DFT results

Q: What does HSE06 on r²SCAN geometries give for an O atom (bonded to 3 In; 2.97 Å from the defect) at an O vacancy holding one H (charge +1; as H on metal; the missing O was bonded to 3 In and 1 Zn; nearest metals Zn at 2.0 Å, In at 2.0 Å, In at 2.7 Å, In at 3.1 Å and Ga at 3.3 Å) in melt-quenched amorphous InGaZnO4 (quench rate 3 K/ps) (remark: such values missed their lab check; a learned potential made the glass)?
A: The ¹⁷O QCC (C_Q) is 3.98 MHz.

Q: What does r2SCAN meta-GGA give for an O atom (bonded to 2 In and 2 Ga; 3.51 Å from the defect) at interstitial H (charge +1; as a hydroxyl; nearest metals Ga at 2.4 Å, Ga at 2.4 Å, In at 2.9 Å, In at 3.1 Å and Ga at 3.1 Å) in amorphous In-Ga-Zn-O (In:Ga:Zn = 2:2:1) (remark: such values missed their lab check; a learned potential made the glass)?
A: The ¹⁷O QCC (C_Q) is 3.54 MHz and the electric field gradient asymmetry parameter is 0.43.

Task: estimate the LAK on r²SCAN geometries result for an O atom (bonded to 2 In and 2 Ga at 1.88 to 2.27 Å) in amorphous In-Ga oxide (In:Ga = 1:1) (defect-free, quenched sample 4) (remark: such values missed their lab check; a learned potential made the glass).
Answer: ¹⁷O QCC (C_Q) -3.21 MHz

Task: estimate the LAK on r²SCAN geometries result for an O atom (neighbours Ga at 1.86 Å (which has 4 O), Ga at 1.90 Å (5 O), Ga at 1.90 Å (5 O); 2.41 Å from the defect) at interstitial H (charge -1; as H on metal; nearest metals Ga at 1.5 Å, Ga at 1.8 Å, Ga at 3.0 Å, Ga at 3.1 Å and Ga at 3.2 Å) in non-crystalline Ga-Zn oxide of metal composition Ga:Zn = 5:1 (remark: such values missed their lab check; a learned potential made the glass; usually not the lowest form at this charge).
Answer: ¹⁷O QCC (C_Q) 4.46 MHz and electric field gradient asymmetry parameter 0.16

Q: What does LAK on r²SCAN geometries give for an O atom (neighbours Ga at 1.85 Å (which has 4 O), Ga at 1.87 Å (4 O), Zn at 1.99 Å (3 O); 2.55 Å from the defect) at an O vacancy (charge 0; the missing O was bonded to 1 In, 2 Ga and 1 Zn; nearest metals In at 1.4 Å, Ga at 1.8 Å, Zn at 2.5 Å, Ga at 2.5 Å and Ga at 3.5 Å) in amorphous In-Ga-Zn oxide (In:Ga:Zn = 1:2:1) (remark: such values missed their lab check; a learned potential made the glass)?
A: The ¹⁷O QCC (C_Q) is 5.70 MHz and the electric field gradient asymmetry parameter is 0.29.

Task: estimate the HSE06 on r²SCAN geometries result for an O atom (bonded to 2 In, 1 Ga and 1 Zn; 3.85 Å from the defect) at an O vacancy (charge +2; the missing O was bonded to 2 In, 1 Ga and 1 Zn; nearest metals Ga at 2.1 Å, Zn at 2.4 Å, In at 2.4 Å, In at 2.6 Å and Ga at 3.2 Å) in amorphous In-Ga-Zn-O (In:Ga:Zn = 2:1:2) (remark: such values missed their lab check; a learned potential made the glass).
Answer: ¹⁷O QCC (C_Q) -1.87 MHz

Task: estimate the r2SCAN meta-GGA result for an O atom (neighbours In at 2.06 Å (which has 5 O), Zn at 2.07 Å (4 O), In at 2.13 Å (5 O), In at 2.30 Å (6 O); 2.76 Å from the defect) at interstitial H (charge -1; as H on metal; nearest metals Zn at 1.7 Å, Zn at 1.8 Å, In at 2.4 Å, In at 3.2 Å and Ga at 3.2 Å) in amorphous In-Ga-Zn-O (In:Ga:Zn = 4:2:3) (remark: such values missed their lab check; a learned potential made the glass; usually not the lowest form at this charge; includes a lasting rearrangement of the glass; the sign means little, as η is near 1).
Answer: ¹⁷O QCC (C_Q) 2.10 MHz and electric field gradient asymmetry parameter 0.89

Q: What does HSE06 on r²SCAN geometries give for an O atom (bonded to 2 In and 1 Ga; 2.61 Å from the defect) at an O vacancy holding one H (charge +1; as H on metal; the missing O was bonded to 3 In and 1 Ga; nearest metals In at 2.0 Å, In at 2.2 Å, In at 2.3 Å, Ga at 2.8 Å and Zn at 3.2 Å) in amorphous In-Ga-Zn-O (In:Ga:Zn = 3:1:2) (remark: such values missed their lab check; a learned potential made the glass)?
A: The ¹⁷O QCC (C_Q) is 4.93 MHz.

Task: estimate the r2SCAN meta-GGA result for an O atom (bonded to 1 In and 3 Zn at 1.94 to 2.20 Å) in non-crystalline In-Zn oxide of metal composition In:Zn = 1:5 (defect-free quenched configuration #2) (remark: such values missed their lab check; a learned potential made the glass; the sign means little, as η is near 1).
Answer: ¹⁷O QCC (C_Q) 1.80 MHz and electric field gradient asymmetry parameter 0.94

Q: What does LAK on r²SCAN geometries give for an O atom (bonded to 2 In and 2 Zn at 1.96 to 2.37 Å) in non-crystalline In-Zn oxide of metal composition In:Zn = 1:1 (defect-free quenched configuration #2) (remark: such values missed their lab check; a learned potential made the glass)?
A: The ¹⁷O QCC (C_Q) is 2.40 MHz.

Q: What does HSE06 on r²SCAN geometries give for an O atom (bonded to 4 Zn at 1.89 to 2.03 Å) (the lower in coupling of 2 such) in amorphous In-Ga-Zn-O (In:Ga:Zn = 5:1:6) (defect-free quenched configuration #2) (remark: such values missed their lab check; a learned potential made the glass)?
A: The ¹⁷O QCC (C_Q) is -1.07 MHz.

Q: What does r2SCAN meta-GGA give for an O atom (bonded to 3 Ga; 3.87 Å from the defect) at interstitial H (charge +1; as a hydroxyl; nearest metals Ga at 2.4 Å, Ga at 2.7 Å, In at 2.7 Å, Zn at 2.8 Å and Ga at 2.9 Å) in amorphous In-Ga-Zn oxide (In:Ga:Zn = 2:3:1) (remark: such values missed their lab check; a learned potential made the glass)?
A: The ¹⁷O QCC (C_Q) is 5.00 MHz and the electric field gradient asymmetry parameter is 0.60.

Task: estimate the r2SCAN meta-GGA result for an O atom (bonded to 3 In and 1 Zn at 2.06 to 2.31 Å) in amorphous In-Ga-Zn-O (In:Ga:Zn = 4:1:1) (defect-free quenched configuration #1) (remark: such values missed their lab check; a learned potential made the glass).
Answer: ¹⁷O QCC (C_Q) 2.95 MHz and electric field gradient asymmetry parameter 0.84

Task: estimate the r2SCAN meta-GGA result for an O atom (neighbours Ga at 1.81 Å (which has 4 O), Zn at 1.88 Å (4 O), Zn at 1.91 Å (4 O); 2.96 Å from the defect) at an O vacancy (charge +2; the missing O was bonded to 1 Ga and 3 Zn; nearest metals Zn at 2.0 Å, Zn at 2.5 Å, Zn at 2.7 Å, Ga at 2.8 Å and Ga at 3.1 Å) in amorphous In-Ga-Zn-O (In:Ga:Zn = 1:3:6) (remark: such values missed their lab check; a learned potential made the glass; includes a lasting rearrangement of the glass; the sign means little, as η is near 1).
Answer: ¹⁷O QCC (C_Q) 4.30 MHz and electric field gradient asymmetry parameter 0.93

Q: What does HSE06 on r²SCAN geometries give for an O atom (bonded to 4 In at 2.11 to 2.34 Å) in a-In2O3 (defect-free quenched configuration #3) (remark: such values missed their lab check; a learned potential made the glass)?
A: The ¹⁷O QCC (C_Q) is -1.92 MHz.

Q: What does HSE06 on r²SCAN geometries give for an O atom (bonded to 4 Ga; 3.84 Å from the defect) at interstitial H (charge +1; as a hydroxyl; nearest metals Ga at 2.2 Å, Ga at 2.3 Å, Ga at 2.6 Å, Ga at 2.9 Å and Ga at 2.9 Å) in a-Ga2O3 (remark: such values missed their lab check; a learned potential made the glass; includes a lasting rearrangement of the glass)?
A: The ¹⁷O QCC (C_Q) is -3.11 MHz.

Task: estimate the LAK on r²SCAN geometries result for an O atom (bonded to 3 In and 1 Zn at 1.98 to 2.40 Å) in non-crystalline In-Zn oxide of metal composition In:Zn = 1:3 (defect-free quenched configuration #1) (remark: such values missed their lab check; a learned potential made the glass).
Answer: ¹⁷O QCC (C_Q) -0.95 MHz

Task: estimate the r2SCAN meta-GGA result for an O atom (bonded to 3 Ga; 3.30 Å from the defect) at an O vacancy (charge 0; the missing O was bonded to 1 In and 2 Ga; nearest metals Ga at 1.3 Å, Ga at 1.7 Å, In at 2.5 Å, Ga at 3.1 Å and Ga at 3.4 Å) in amorphous In-Ga-Zn-O (In:Ga:Zn = 1:4:1) (remark: such values missed their lab check; a learned potential made the glass).
Answer: ¹⁷O QCC (C_Q) 4.17 MHz and electric field gradient asymmetry parameter 0.46

Task: estimate the HSE06 on r²SCAN geometries result for an O atom (bonded to 2 Ga and 1 Zn at 1.82 to 2.01 Å) in amorphous In-Ga-Zn-O (In:Ga:Zn = 1:1:2) (defect-free quenched configuration #6) (remark: such values missed their lab check; a learned potential made the glass).
Answer: ¹⁷O QCC (C_Q) 5.38 MHz

Q: What does HSE06 on r²SCAN geometries give for an O atom (bonded to 1 In and 3 Zn at 1.94 to 2.12 Å) in amorphous In-Ga-Zn-O (In:Ga:Zn = 3:1:1) (defect-free quenched configuration #3) (remark: such values missed their lab check; a learned potential made the glass)?
A: The ¹⁷O QCC (C_Q) is 3.16 MHz.

Task: estimate the LAK on r²SCAN geometries result for an O atom (bonded to 2 In, 1 Ga and 1 Zn; 3.31 Å from the defect) at an O vacancy (charge 0; the missing O was bonded to 2 In, 1 Ga and 1 Zn; nearest metals In at 1.4 Å, Ga at 1.6 Å, In at 2.5 Å, Zn at 2.6 Å and Ga at 3.7 Å) in amorphous In-Ga-Zn-O (In:Ga:Zn = 1:3:2) (remark: such values missed their lab check; a learned potential made the glass).
Answer: ¹⁷O QCC (C_Q) -1.58 MHz

Q: What does LAK on r²SCAN geometries give for an O atom (bonded to 1 In and 2 Zn at 1.93 to 2.07 Å) in amorphous In-Zn oxide (In:Zn = 5:1) (defect-free, quenched sample 2) (remark: such values missed their lab check; a learned potential made the glass)?
A: The ¹⁷O QCC (C_Q) is 3.20 MHz.

Task: estimate the HSE06 on r²SCAN geometries result for an O atom (bonded to 3 In; 3.30 Å from the defect) at interstitial H (charge +1; as a hydroxyl; nearest metals Ga at 2.3 Å, In at 2.6 Å, In at 2.8 Å, In at 3.0 Å and In at 3.0 Å) in non-crystalline In-Ga oxide of metal composition In:Ga = 3:1 (remark: such values missed their lab check; a learned potential made the glass).
Answer: ¹⁷O QCC (C_Q) 4.70 MHz

Q: What does r2SCAN meta-GGA give for an O atom (bonded to 2 In and 2 Ga; 3.89 Å from the defect) at interstitial H (charge -1; as H on metal; nearest metals In at 1.8 Å, Ga at 1.9 Å, Ga at 3.2 Å, In at 3.3 Å and Ga at 3.7 Å) in amorphous In-Ga oxide (In:Ga = 1:2) (remark: such values missed their lab check; a learned potential made the glass; usually not the lowest form at this charge)?
A: The ¹⁷O QCC (C_Q) is -2.72 MHz and the electric field gradient asymmetry parameter is 0.60.

Task: estimate the LAK on r²SCAN geometries result for an O atom (of a hydroxyl; neighbours Ga at 1.86 Å (which has 4 O), Ga at 1.96 Å (5 O); H at 0.982 Å; 0.98 Å from the defect) at interstitial H (charge +1; as a hydroxyl; nearest metals Ga at 2.3 Å, Ga at 2.4 Å, Ga at 2.5 Å, Ga at 2.8 Å and Ga at 3.4 Å) in non-crystalline In-Ga oxide of metal composition In:Ga = 1:5 (remark: such values missed their lab check; a learned potential made the glass; includes a lasting rearrangement of the glass).
Answer: ¹⁷O QCC (C_Q) 7.12 MHz and electric field gradient asymmetry parameter 0.42

Q: What does r2SCAN meta-GGA give for an O atom (bonded to 1 In, 1 Ga and 1 Zn; 3.36 Å from the defect) at an O vacancy holding two H (charge +2; as one H on metal and a hydroxyl; the missing O was bonded to 1 In and 2 Zn; nearest metals Zn at 1.9 Å, In at 2.2 Å, Zn at 2.4 Å, In at 3.1 Å and Zn at 3.6 Å) in amorphous In-Ga-Zn-O (In:Ga:Zn = 2:1:3) (remark: such values missed their lab check; a learned potential made the glass)?
A: The ¹⁷O QCC (C_Q) is 4.58 MHz and the electric field gradient asymmetry parameter is 0.36.

Q: What does HSE06 on r²SCAN geometries give for an O atom (bonded to 2 Ga and 1 Zn; 3.81 Å from the defect) at interstitial H (charge +1; as a hydroxyl; nearest metals Ga at 2.2 Å, Ga at 2.3 Å, Ga at 2.6 Å, Ga at 2.8 Å and Ga at 3.4 Å) in non-crystalline Ga-Zn oxide of metal composition Ga:Zn = 2:1 (remark: such values missed their lab check; a learned potential made the glass)?
A: The ¹⁷O QCC (C_Q) is 5.03 MHz.

Q: What does r2SCAN meta-GGA give for an O atom (neighbours Zn at 2.01 Å (which has 4 O), In at 2.11 Å (5 O), In at 2.11 Å (6 O); 2.48 Å from the defect) at an O vacancy holding one H (charge -1; as H on metal; the missing O was bonded to 3 In and 1 Zn; nearest metals Zn at 1.8 Å, In at 1.8 Å, In at 2.2 Å, Zn at 2.9 Å and In at 3.2 Å) in non-crystalline In-Zn oxide of metal composition In:Zn = 2:1 (remark: such values missed their lab check; a learned potential made the glass; it may ionize in a larger cell; metals trap two of the electrons, and in HSE06 such forms are almost never as stable as charge +1; the sign means little, as η is near 1)?
A: The ¹⁷O QCC (C_Q) is -3.82 MHz and the electric field gradient asymmetry parameter is 0.95.